| formula | symmetry | functional | result |
|---|---|---|---|
| RaMnTeO6 | P312 | DD-r2SCANH | largest local spin magnetic moment μ$_{spin}$ 2.958 μ_B |
| PdAuIn intermetallic | #74 | PET-OMat-S (machine-learned potential) | Hill shear modulus 35.42 GPa; VRH-averaged elastic modulus E 93.88 GPa; Poisson's ratio (Voigt–Reuss–Hill average) 0.325; aggregate compressional wave velocity V$_{P}$ 3.560 km/s; transverse wave speed c$_{T}$ in a polycrystalline solid 1.812 km/s; Debye characteristic temperature from elastic data 217.6 K |